Computed values

r2SCAN with semicore states predicts that an O atom (bonded to 3 Ga at 1.84 to 2.13 Å) (the lower in coupling of 2 such) in amorphous Ga₂O₃ (non-defective cell, melt-quench realization 7) (remark: such values missed their lab check; a learned potential made the glass; the sign means little, as η is near 1) has a ¹⁷O quadrupole coupling constant (C_Q) of -5.15 MHz. HSE06 on r2SCAN geometries predicts that an O atom (bonded to 2 In and 2 Zn; 3.15 Å from the defect) at an O vacancy with one H 2.3 Å away (charge -1; as H on metal; the missing O was bonded to 2 In and 1 Zn; the metals nearest to the vacant site are In at 1.6 Å, In at 1.8 Å, Zn at 2.3 Å, Zn at 2.8 Å and Zn at 3.3 Å) in amorphous In-Ga-Zn-O (In:Ga:Zn = 2:1:2) (remark: such values missed their lab check; a learned potential made the glass; metals trap two of the electrons, and in HSE06 such forms are almost never as stable as charge +1) has a ¹⁷O quadrupole coupling constant (C_Q) of 4.39 MHz. r²SCAN gives an O atom (bonded to 2 Ga and 1 Zn; 2.76 Å from the defect) at interstitial H (charge -1; as a hydroxyl; nearest metals Zn at 2.5 Å, Ga at 2.5 Å, Ga at 2.6 Å, Zn at 2.9 Å and Ga at 3.1 Å) in amorphous In-Ga-Zn-O (In:Ga:Zn = 1:2:1) (remark: such values missed their lab check; a learned potential made the glass; it may ionize in a larger cell; metals trap two of the electrons, and in HSE06 such forms are almost never as stable as charge +1; includes a lasting rearrangement of the glass) a ¹⁷O quadrupole coupling constant (C_Q) of 5.28 MHz and an asymmetry ηQ of the quadrupole coupling tensor of 0.52. LAK on r2SCAN geometries gives an O atom (bonded to 3 In, 1 Ga and 1 Zn; 3.91 Å from the defect) at an O vacancy (charge +2; the missing O was bonded to 2 Ga and 1 Zn; nearest metals Zn at 2.1 Å, Ga at 2.4 Å, Zn at 2.9 Å, Ga at 2.9 Å and In at 3.1 Å) in amorphous InGaZnO4 (remark: such values missed their lab check; a learned potential made the glass) a ¹⁷O quadrupole coupling constant (C_Q) of 0.75 MHz. HSE06 on r2SCAN geometries predicts that an O atom (bonded to 1 In and 3 Zn; 3.23 Å from the defect) at interstitial H (charge +1; as a hydroxyl; nearest metals Zn at 2.3 Å, Zn at 2.5 Å, In at 2.7 Å, In at 2.7 Å and In at 2.7 Å) in amorphous In-Zn oxide (In:Zn = 1:2) (remark: such values missed their lab check; a learned potential made the glass) has a ¹⁷O quadrupole coupling constant (C_Q) of 1.81 MHz. LAK on r2SCAN geometries gives an O atom (bonded to 1 In, 1 Ga and 1 Zn at 1.82 to 2.12 Å) in amorphous In-Ga-Zn-O (In:Ga:Zn = 1:1:2) (non-defective cell, melt-quench realization 7) (remark: such values missed their lab check; a learned potential made the glass) a ¹⁷O quadrupole coupling constant (C_Q) of 4.91 MHz. HSE06 on r2SCAN geometries predicts that an O atom (bonded to 3 In; 3.72 Å from the defect) at an O vacancy (charge +2; the missing O was bonded to 2 In and 2 Ga; nearest metals Ga at 2.3 Å, Ga at 2.3 Å, In at 2.4 Å, In at 2.4 Å and In at 3.6 Å) in amorphous oxide of In and Ga in the atomic ratio 2:1 (remark: such values missed their lab check; a learned potential made the glass) has a ¹⁷O quadrupole coupling constant (C_Q) of 5.17 MHz. r2SCAN with semicore states gives an O atom (bonded to 1 Ga and 2 Zn at 1.80 to 1.94 Å) in amorphous oxide of Ga and Zn in the atomic ratio 1:2 (non-defective cell, melt-quench realization 7) (remark: such values missed their lab check; a learned potential made the glass) a ¹⁷O quadrupole coupling constant (C_Q) of -3.61 MHz.